alpha-sodium tetrahydroaluminate was studied in r²SCAN, where its lowest zone-centre optic mode frequency (negative when imaginary) equals 130.5 1/cm.